trigonal Co-Cu compound CoCu (P3m1, No. 156); revTPSS; theoretical E_gap 0.00 eV
ordered BiInSe0.5Te2.5, two-dimensional (2D) nanosheet; HSE03; theoretical E_gap 0.98 eV
Ga3AlAs3P (Pm); B3PW91; theoretical E_gap 2.08 eV
rhombohedral ordered Ge0.125Si0.875 (R3m, No. 160), -4.5% biaxial strain in the (0001) plane; WC; theoretical E_gap 0.00 eV